Simulation summary

r²SCAN+rVV10 gives C10H21NO7 (P2_1) a mean Bader basin volume (C) of 6.9 Å³, a mean Bader basin volume (H) of 5.1 Å³, a mean Bader basin volume (O) of 15.7 Å³ and a mean Bader basin volume (N) of 13.2 Å³. r2SCAN predicts that Mn2TaAl (P4/mmm) has a mean Bader basin volume (Mn) of 15.0 Å³, a mean Bader basin volume (Ta) of 16.4 Å³ and a mean Bader basin volume (Al) of 13.0 Å³. r2SCAN gives NiPt3Si4 (P2_1/m) a mean Bader basin volume (Ni) of 11.8 Å³, a mean Bader basin volume (Pt) of 19.8 Å³ and a mean Bader basin volume (Si) of 10.8 Å³. r2SCAN gives BaMg5Si3 (Cmcm) a mean Bader basin volume (Ba) of 30.1 Å³, a mean Bader basin volume (Mg) of 7.2 Å³ and a mean Bader basin volume (Si) of 47.3 Å³. r2SCAN predicts that CrV3Se6 (R3) has a mean Bader basin volume (Cr) of 10.9 Å³, a mean Bader basin volume (V) of 10.6 Å³ and a mean Bader basin volume (Se) of 26.4 Å³. r2SCAN predicts that HoIrIn (P-62m) has a mean Bader basin volume (Ho) of 16.0 Å³, a mean Bader basin volume (Ir) of 27.0 Å³ and a mean Bader basin volume (In) of 19.8 Å³. r2SCAN predicts that Sc6SbTe2 (Pnma) has a mean Bader basin volume (Sc) of 16.5 Å³, a mean Bader basin volume (Sb) of 38.6 Å³ and a mean Bader basin volume (Te) of 37.4 Å³. r2SCAN gives Pd8GeSb2 (C2/m) a mean Bader basin volume (Pd) of 16.6 Å³, a mean Bader basin volume (Ge) of 12.9 Å³ and a mean Bader basin volume (Sb) of 17.1 Å³. r2SCAN predicts that MgMn4S8 (R-3m) has a mean Bader basin volume (Mg) of 5.7 Å³, a mean Bader basin volume (Mn) of 9.4 Å³ and a mean Bader basin volume (S) of 25.9 Å³. r2SCAN gives Mg3Ag2In3 (R32) a mean Bader basin volume (Mg) of 7.2 Å³, a mean Bader basin volume (Ag) of 28.4 Å³ and a mean Bader basin volume (In) of 30.5 Å³. r2SCAN gives La5Sn3C (P6_3/mcm) a mean Bader basin volume (La) of 25.2 Å³, a mean Bader basin volume (Sn) of 43.2 Å³ and a mean Bader basin volume (C) of 19.6 Å³. r2SCAN gives LiScAgIn (F-43m) a mean Bader basin volume (Li) of 3.6 Å³, a mean Bader basin volume (Sc) of 13.2 Å³, a mean Bader basin volume (Ag) of 27.2 Å³ and a mean Bader basin volume (In) of 29.2 Å³. r2SCAN predicts that MgHfAu4 (C2/m) has a mean Bader basin volume (Mg) of 5.6 Å³, a mean Bader basin volume (Hf) of 12.7 Å³ and a mean Bader basin volume (Au) of 22.4 Å³. r²SCAN+U gives CoSc2TiO6 (R3) a mean Bader basin volume (Co) of 9.5 Å³, a mean Bader basin volume (Sc) of 8.4 Å³, a mean Bader basin volume (Ti) of 6.9 Å³ and a mean Bader basin volume (O) of 12.8 Å³. r2SCAN predicts that Sr2Rh3PtAs4 (P-4m2) has a mean Bader basin volume (Sr) of 17.4 Å³, a mean Bader basin volume (Rh) of 19.3 Å³, a mean Bader basin volume (Pt) of 22.1 Å³ and a mean Bader basin volume (As) of 19.0 Å³. r2SCAN predicts that LaYFe2Si4 (Pm) has a mean Bader basin volume (La) of 20.6 Å³, a mean Bader basin volume (Y) of 15.4 Å³, a mean Bader basin volume (Fe) of 14.1 Å³ and a mean Bader basin volume (Si) of 18.8 Å³. r2SCAN predicts that Hf3VC2As2 (P3m1) has a mean Bader basin volume (Hf) of 12.3 Å³, a mean Bader basin volume (V) of 9.6 Å³, a mean Bader basin volume (C) of 14.1 Å³ and a mean Bader basin volume (As) of 22.0 Å³. r2SCAN gives In2Ga2Sn (P4/mbm) a mean Bader basin volume (In) of 24.7 Å³, a mean Bader basin volume (Ga) of 20.5 Å³ and a mean Bader basin volume (Sn) of 27.9 Å³. r2SCAN predicts that La2Co9Al (Cmmm) has a mean Bader basin volume (La) of 20.0 Å³, a mean Bader basin volume (Co) of 14.3 Å³ and a mean Bader basin volume (Al) of 12.8 Å³. r²SCAN+rVV10 gives Rb2Pu2ZrS6 (C2/m) a mean Bader basin volume (Rb) of 28.4 Å³, a mean Bader basin volume (Pu) of 20.4 Å³, a mean Bader basin volume (Zr) of 12.7 Å³ and a mean Bader basin volume (S) of 32.4 Å³. r2SCAN predicts that NbRhSn (F-43m) has a mean Bader basin volume (Nb) of 15.7 Å³, a mean Bader basin volume (Rh) of 21.5 Å³ and a mean Bader basin volume (Sn) of 21.4 Å³. r2SCAN gives Ti5CuBi3 (P6_3/mcm) a mean Bader basin volume (Ti) of 12.5 Å³, a mean Bader basin volume (Cu) of 17.8 Å³ and a mean Bader basin volume (Bi) of 29.3 Å³. r²SCAN+rVV10 predicts that Na3TlAt4 (Cmmm) has a mean Bader basin volume (Na) of 10.9 Å³, a mean Bader basin volume (Tl) of 32.7 Å³ and a mean Bader basin volume (At) of 60.0 Å³. r2SCAN predicts that hexagonal Laves phase TiFe2 has a mean Bader basin volume (Ti) of 10.9 Å³ and a mean Bader basin volume (Fe) of 14.5 Å³. r²SCAN+rVV10 predicts that Na3La3ZrTe8 (R-3m) has a mean Bader basin volume (Na) of 10.1 Å³, a mean Bader basin volume (La) of 23.6 Å³, a mean Bader basin volume (Zr) of 15.6 Å³ and a mean Bader basin volume (Te) of 50.4 Å³. r²SCAN+U gives SrCo3(P2O7)2 (P21/c) a mean Bader basin volume (Sr) of 17.2 Å³, a mean Bader basin volume (Co) of 9.4 Å³, a mean Bader basin volume (P) of 2.8 Å³ and a mean Bader basin volume (O) of 14.2 Å³. r2SCAN gives Sc4Pt5Al (P4/mmm) a mean Bader basin volume (Sc) of 9.9 Å³, a mean Bader basin volume (Pt) of 24.9 Å³ and a mean Bader basin volume (Al) of 6.2 Å³. r2SCAN predicts that SrAlON (Pca2_1) has a mean Bader basin volume (Sr) of 17.5 Å³, a mean Bader basin volume (Al) of 3.7 Å³, a mean Bader basin volume (O) of 17.8 Å³ and a mean Bader basin volume (N) of 17.8 Å³. r2SCAN gives RbYF4 (Cmcm) a mean Bader basin volume (Rb) of 27.3 Å³, a mean Bader basin volume (Y) of 12.4 Å³ and a mean Bader basin volume (F) of 18.5 Å³. r2SCAN gives AgSc6S4 (Cmcm) a mean Bader basin volume (Ag) of 36.0 Å³, a mean Bader basin volume (Sc) of 12.5 Å³ and a mean Bader basin volume (S) of 24.6 Å³. r²SCAN+rVV10 predicts that Sr4Ni (Cmce) has a mean Bader basin volume (Sr) of 40.6 Å³ and a mean Bader basin volume (Ni) of 56.9 Å³. r2SCAN gives Cs3KOs2O8 (P-3m1) a mean Bader basin volume (Cs) of 35.4 Å³, a mean Bader basin volume (K) of 18.8 Å³, a mean Bader basin volume (Os) of 14.5 Å³ and a mean Bader basin volume (O) of 18.5 Å³.